HSE06 hybrid DFT predicts that a silicon vacancy close to the interface between an Al2O3 overlayer and 4H-SiC(0001) (5.9 Å into the 4H-SiC from interface 1, the Si face, (0001), of 4H-SiC against Al2O3, at a site bonded to 4 C) (remark: one site in one model; this method missed its lab check) has an isotropic C-13 hyperfine coupling of the atom with the largest spin density, charge state -3 of 121.8 MHz.
HSE06 hybrid DFT gives an interstitial O defect in the near-interface region of a SiO2/4H-SiC(11-20) stack (0.6 Å into the amorphous SiO2 from interface 1, bonded to 2 Si at charge +2, bonded to 2 Si at charge -2) (remark: one site in one model; its rebonding leaves an atom further out short of a bond; its depth differs with its charge; this method missed its lab check) an isotropic C-13 hyperfine coupling of the atom with the largest spin density, charge state -1 of 96.3 MHz.